Computed values

Cr3Rh4Ir [I4/mmm] / r²SCAN / bulk modulus: 216 GPa
La2MgPt3Sn4 [P-4m2] / r²SCAN / interband ε2 (3 eV): 11 / interband ε2 (5 eV): 8.0
Zr6AgAu [I4/mmm] / r²SCAN / unscreened plasma energy of free electrons: 3.25 eV / least unscreened plasma energy over polarisations: 2.83 eV / lowest plasmon: 14.17 eV / plasmonic quality −ε1/ε2 at 633 nm: 0.34 / sunlight absorbed by an opaque piece: 36 % / daylight through a 10 nm film: 21 %
L12 CoPd3 / r²SCAN / volume: 14 Å³ per atom
C6H16Br2GeP2 [C2/c] / r2SCAN+rVV10 / field gradient Vzz (Ge): -14.4 ×10²¹ V/m² / field gradient's asymmetry (Ge): 0.99 / quadrupole coupling size (Ge): 68.5 MHz / highest NQR line (Ge): 10.4 MHz / field gradient Vzz (P): -3.64 ×10²¹ V/m² / field gradient's asymmetry (P): 0.16
olivine-type NaErGeO4 / r²SCAN / electron mass (along a): 0.42 m_e / electron mass (along c): 0.45 m_e / electron mass (along b): 0.46 m_e
Ti2TaAg [P4/mmm] / r²SCAN / interband ε2 (3 eV): 11 / interband ε2 (5 eV): 9.7
SrAg4Au2 [Cmmm] / r²SCAN (remark: metallic, and in good metals electrons carry most of the heat) / bulk over shear modulus: 3.23 / longitudinal sound speed: 3.30 km/s / transverse sound speed: 1.54 km/s / mean sound speed: 1.74 km/s / Debye temperature: 187 K / minimum lattice thermal conductivity: 0.47 W/(m K)
Li2MnBr6 [R-3] / HSE06 / calculated least direct gap: 1.44 eV
MgCoF4 [I4_1md] / r2SCAN+U / shear modulus: 43.0 GPa / Young's modulus: 114 GPa / Poisson ratio: 0.33 / density: 3.91 g/cm³ / hydrostatic bulk modulus: 109 GPa / universal anisotropy index: 2.4
La2ScAu2 [P4/mbm] / r²SCAN / bulk modulus: 68 GPa
RbLiSnAs2 [C2/m] / r2SCAN+rVV10 / energy of formation: -0.5 eV per atom